Calculated properties

[vdW-DF2] ZrCl4 adsorbed on TiN(111) terminated by a complete O layer on the sites of the next N layer, adsorbed without dissociation, 1.08/nm² (remark: not checked against measurements; an idealized termination; at best metastable, as a reacted form is lower in r2SCAN+rVV10): E_slab+ads − E_slab − E_ads,free = -0.45 eV
[rev-vdW-DF2//r²SCAN+rVV10] F-terminated Si(100)-(2×1) (one F per dimer atom), etch step (*Si)2(*SiF)CF + HF(g) → (*Si)2CHF + *SiF2 (HF breaking the C-Si dimer bond; C in place of the reacting Si atom), 1.18 nm² supercell (remark: not checked against measurements): pre-reaction adsorption energy (negative = favorable) = -0.20 eV, reaction energy from separated reactants to product = -2.22 eV
[HSE06-D3(BJ)//r²SCAN+rVV10] hydroxylated α-quartz SiO2(0001) surface with a geminal silanol density of 9.7 OH/nm², etch step (*O)2Si(OH)2 + HF(g) + H2O(g) → (*O)2SiF(OH) + H2O(g) + H2O(g) (HF replacing OH, with H2O as the proton's relay), surface unit cell of 1.44 nm² (remark: not checked against measurements): E_coads of both molecules before reaction (negative if bound) = -1.01 eV, overall reaction energy, separated reactants to separated products = -0.07 eV, reaction energy with products still adsorbed, relative to the separated reactants = -1.15 eV, desorption energy of the two gaseous products together = 1.09 eV
[DD-PBE0 on HSE06 geometries] hafnon (HfSiO4), vacancy on the Si sublattice (VSi), charge -2, spin 1, about C2 symmetry, nucleus: Hf with 8 O at 1.98 to 2.42 Å, 2.13 Å from the atom with the most spin, mean of 2 alike (remark: this charge is never the stable one; the isotropic part lacks core polarization): isotropic hyperfine coupling constant of ¹⁷⁷Hf = -0.11 MHz, dipolar ¹⁷⁷Hf hyperfine coupling constant T (A∥ = a_iso + 2T) = 0.74 MHz